DFT results

formula, system, functional, remark, result
BPSG oxide with atomic ratios B/Si = 3/14 and P/Si = 2/14 (simulation cell Si28B6P4O75), "reaction Si-O + HF → Si-F + H-O of one molecule with one Si-O bond, mean of representative bonds, n = 3", r2SCAN on r2SCAN+rVV10 geometries, the same calculation in r2SCAN+rVV10 missed its lab check on reaction energies; the glass is a bond-switching model, reaction energy relative to the gas-phase molecule and the pristine glass (negative = exothermic) 0.08 eV
Si(110) surface with each topmost Si atom bonded to one F atom, "etch step (*Si)(*SiF)SiF2 + H(g) → (*Si)SiHF2 + *SiF• (H• breaking the Si-Si chain bond; once the site has reacted with 1 F2), computational cell spanning 1.25 nm² in the surface plane", RPBE//r2SCAN+rVV10, not checked against measurements, reaction energy ΔE_r (product relative to isolated reactants) -1.00 eV